Compound & Space group & System & Method & Result \\
\hline
Ba3Au4Cu2 & C2/m & Li substituting for Cu, 1 in 6 & DFT-r2SCAN & lattice constant a 11.90 angstrom; b lattice parameter 4.652 angstrom; c-axis length 9.204 angstrom; average nearest-neighbor distance at the 3-coordinate dopant site 2.621 angstrom; relative variation of the volume per atom 0.733 % \\
RhRuHf$_2$ & No. 123 & - & DFT-r2SCAN & lattice constant a 3.245 angstrom; c-axis length 6.428 angstrom; crystal density 13.76 g/cm3; mean nearest-neighbor separation 2.800 angstrom; shortest nearest-neighbor distance 2.798 angstrom \\